Calculated properties

Calculations on In3Ga2AsSb4 (Imm2) with HSE (remark: doubtful: the gap is so narrow that the bands may be inverted) yield an electron effective mass m* of 0.02 mₑ. With r²SCAN, we obtain for BiSbV2O8 (I-4) an electron effective mass m* of 1.03 mₑ. With GGA-PBEsol, we obtain for Sn2Ge8S2Te7Se (Pm) (remark: doubtful: the gap is so narrow that the bands may be inverted) an electron effective mass m* of 0.13 mₑ. Calculations on Lu6In2S11O (P1) with GGA-PBEsol yield an electron effective mass m* of 0.94 mₑ. Calculations on Na2ReI6 (P-31m) with rVV10 (remark: not the ground state; doubtful) yield an electron effective mass m* of 0.96 mₑ. Calculations on Al2 As3 Ga3 P2 (Cm) with GGA-PBEsol (remark: doubtful: two programs disagree under PBEsol) yield an electron effective mass m* of 0.35 mₑ. With GGA-PBEsol, we obtain for O4 Si1 Zn2 (I-42m) an electron effective mass m* of 0.35 mₑ. With r²SCAN, we obtain for Cd1 Li1 P1 Se4 (I-4) an electron effective mass m* of 1.16 mₑ.